DFT results

## Ge2BiSb3Te8 [Cm], at 2 GPa
r2SCAN results
volume per atom: 29.5 A^3/atom

## zirconium orthogermanate [P2/c, no. 13]
PBEsol results
crystal density: 5.122 g/cc
mean NN distance: 1.916 Å
lattice parameter a: 5.436 Å
unit-cell parameter b: 5.464 Å
unit cell dimension c: 5.645 Å
lattice angle β of the conventional cell: 118.2 °

## TiNbCu6 [Pmm2]
r2SCAN results
density of states within about 0.2 eV of the Fermi energy: 0.480 states/eV per atom

## AlB3N4 [C2/m]
PBE+D3 results
calculated electronic band gap: 2.58 eV

## In2GaAlO6 [P-6m2]
PBE results
volume per atom: 11.6 A^3/atom

## Li₂TaSbO₆ [R3, no. 146], +1.2% biaxial strain parallel to (11-20)
RPBE results
calculated electronic band gap: 2.97 eV

## SiGa [F-43m]
LDA results
crystal density: 3.846 g/cc

## TaCoAl10 [R-3]
PBEsol results
lattice parameter a: 4.909 Å
unit cell dimension c: 26.14 Å
crystal density: 4.654 g/cc
mean NN distance: 2.674 Å
smallest first-neighbour distance of tantalum: 2.768 Å
longest center-to-vertex distance in the Ta coordination polyhedron: 2.834 Å